DFT results

rhombohedral BiGaO3 (R-3), (0001)-oriented surface | band alignment in G0W0 (on r2SCAN's bands) | G0W0 ionization potential of the most stable surface: 5.58 eV | G0W0 electron affinity: 1.13 eV